RuO2 (Pa-3), (100) surface / r2SCAN / work function 5.20 eV; vs experiment: RuO2 (P42/mnm): work function 4.95 eV (uniformly oxidised above 600 C)
CrW7 (Im-3m, #229) / revTPSS / magnetic moment 0.00 μB per atom
AsKMoS (R3m, #160) / r2SCAN+rVV10 / bulk modulus 77 GPa
InLa2NiO6 (Pc, #7) / r2SCAN+U / volume 12.8 Å³ per atom
scandium(III) telluride (C2/m, #12), no spin / r2SCAN+rVV10 / formation energy -1.38 eV per atom
Ga2IrO6 (P42/mnm) / r2SCAN / shear modulus 97 GPa / Young's modulus 256 GPa
Sn2SiO4 (R-3) / r2SCAN+rVV10 / volume 16.9 Å³ per atom
Sc2VN3 (P-3m1) / the RPA on formation and cohesion (on r2SCAN's orbitals) / formation energy by the RPA -1.72 eV per atom
Cu2S (Cmc21) / r2SCAN / formation energy -0.16 eV per atom; vs experiment: Cu2S (phase not stated): formation enthalpy -79.5 kJ/mol
CrNaTe2 (P63/mmc, #194) / r2SCAN / density 5.12 g/cm³ / energy above competing phases 20 meV/atom / cohesive energy 3.02 eV/atom
Hf2Te5 (P-3m1, #164) / r2SCAN+rVV10 / density 7.54 g/cm³ / energy above competing phases 22 meV/atom / cohesive energy 4.52 eV/atom / states at Fermi level 0.13 per eV per atom
Bi2Co2O5 (I4/mmm) / r2SCAN+U+rVV10 / volume 14.2 Å³ per atom